Computed values

beta-silicon nitride, Na at an interstitial site (Na(i)), charge state +1, free-carrier scattering neglected, directionally averaged; HSE06 (partly with r2SCAN force constants) + T-matrix and Boltzmann transport (remark: the same calculation in r2SCAN missed its lab check on dopants that give free carriers; the defect's scattering is probably a little low; this method makes the pure crystal's conductivity far too high; rough, as an atom is too loosely held to be harmonic); κ_lat(300 K) at a defect concentration of 1×10¹⁷ cm⁻³: 204 W m-1 K-1; κL at room temperature with 1 × 10¹⁸ defects/cm³: 203 W m-1 K-1; lattice thermal conductivity at room temperature for a defect concentration of 1 × 10¹⁹ cm⁻³: 195 W m-1 K-1; κph (T = 300 K, N_def = 1 × 10²⁰ cm⁻³): 150 W m-1 K-1; phonon thermal conductivity at room temperature and a defect density of 1 × 10²¹ cm⁻³: 68.5 W m-1 K-1
Mo at the Σ3 (112)[1-10] symmetric tilt grain boundary in fcc Cu, substituting for Cu, 1.6 solute atoms per nm²; r2SCAN + Landauer transport (remark: this method missed its lab check on pure metals' clean boundaries; what a magnetic solute adds depends strongly on the functional; the functionals differ on the solute's moment; may not be converged); RA_↑: 1.04 fΩ m²; spin-down channel area-specific resistance: 1.18 fΩ m²
hydroxylated α-Al2O3(0001), with 15.3 bridging OH per nm², reaction Cr(CO)6 → Cr(CO)5* + CO (neutral ligand's displacement), 1.37 nm² cell; transition-state theory on ωB97M-V//r2SCAN+rVV10 (remark: not checked against measurements; the saddle may be that of another motion); log10 of the rate in s⁻¹ per unoccupied site for gas-phase reactant at 1 Torr crossing the barrier at 100 °C: -11.4; log10 of the rate in s⁻¹ per unoccupied site for gas-phase reactant at 1 Torr crossing the barrier at 200 °C: -8.5; log10 of the rate in s⁻¹ per unoccupied site for gas-phase reactant at 1 Torr crossing the barrier at 300 °C: -6.6; log10 of the rate in s⁻¹ per unoccupied site for gas-phase reactant at 1 Torr crossing the barrier at 400 °C: -5.2; log k (base 10, s⁻¹) referenced to the adsorbed state, T = 100 °C: -5.3; log k (base 10, s⁻¹) referenced to the adsorbed state, T = 200 °C: -1.3
HfZrO4 (HZO) (Pc, no. 7), complex formed by Mg replacing Hf and Si replacing Hf (Mg(Hf)–Si(Hf)), polar orthorhombic phase, Hf and Zr in alternate (001) planes, charge -1, spin 1/2, about C1 symmetry, nucleus: Hf with 7 O at 2.08 to 2.22 Å, 3.51 Å from the atom with the most spin; r2SCAN on HSE06 geometries (remark: this charge is never the stable one); N↑ − N↓ in the atom's Voronoi cell: -0.002 electrons
uncovered (0001) face of ruthenium, band of the rock of NH2 bonded to two Ru (one mode per cell) at the reacting site before the step NH2* → NH* + H* (earlier: NH2 is adsorbed alone), A_cell = 1.0 nm²; rev-vdW-DF2 (remark: such values missed their lab check in r2SCAN+rVV10); band position (harmonic approximation): 633 cm^-1
gaseous Re(NH2NH)Cl4; ωB97X-D3(BJ); molecular dipole moment: 3.88 D
thermal ALD of Ir on Ir(111) from IrH(PF3)4, then O3, then H2, doses: 10 Pa for 2 s then 100 Pa for 10 s then 100 Pa for 10 s, with 5 s purges; a mean-field microkinetic model on optB88-vdW//rev-vdW-DF2 (worse than guessing on published processes) (remark: this model missed its lab check; saturation is unsure, as dense layers rebuild the surface; no growth of Ir; that may be false, as this functional puts deposition too far uphill; not yet steady); net per-cycle Ir growth at 300 °C: 0.12 atoms/nm²
gaseous CCl2BrI, name: bromodichloroiodomethane; G0W0@ωB97X-D3(BJ)//ωB97X-D3(BJ); IE of occupied level 1, numbered from the top with degenerate levels merged: 10.1 eV; IE of occupied level 2, numbered from the top with degenerate levels merged: 11.1 eV; IE of occupied level 3, numbered from the top with degenerate levels merged: 11.6 eV; IE of occupied level 4, numbered from the top with degenerate levels merged: 12.0 eV; IE of occupied level 5, numbered from the top with degenerate levels merged: 12.8 eV; IE of occupied level 6, numbered from the top with degenerate levels merged: 15.4 eV
amorphous oxide of In and Ga in the atomic ratio 2:1, O atom (bonded to 3 In at 2.07 to 2.14 Å), non-defective cell, melt-quench realization 5; HSE06 on r2SCAN geometries (remark: such values missed their lab check; a learned potential made the glass); nuclear quadrupole coupling constant C_Q of ¹⁷O: 5.71 MHz
amorphous oxide of Ga and Zn in the atomic ratio 1:5, O atom (bonded to 1 Ga and 2 Zn at 1.83 to 1.98 Å) (the higher in coupling of 2 such), non-defective cell, melt-quench realization 5; HSE06 on r2SCAN geometries (remark: such values missed their lab check; a learned potential made the glass; the sign means little, as η is near 1); nuclear quadrupole coupling constant C_Q of ¹⁷O: 4.55 MHz
Zr substituting for Ni at the Σ5 (210)[001] symmetric tilt grain boundary in CsCl-type NiAl, 0 K tensile test normal to the GB at fixed cross section, one Zr solute per 0.37 nm² of GB, bicrystal model with 88 sites, 5.7 Å smallest width and 14 Å GB spacing, elongation relative to the clean bicrystal, tension positive; DFT (PBEsol) (remark: not fully relaxed; a rearranged structure's, as it has already given way in part); normal stress σn (ε = 18.75%): 10.2 GPa; normal stress σn (ε = 19.5%): 10.1 GPa; normal stress σn (ε = 21%): 10.3 GPa; normal stress σn (ε = 24%): 9.9 GPa; normal stress σn (ε = 27%): 10.1 GPa
an N vacancy near the interface of SiO2 on GaN(1-100), 4.4 Å into the GaN from interface 1, at a site bonded to 4 Ga; HISS (remark: one site in one model; shallow levels aren't counted); lowest-energy charge state with the Fermi level at the GaN valence band edge: 3 e; stable charge q at the GaN conduction-band edge Fermi level position: -1 e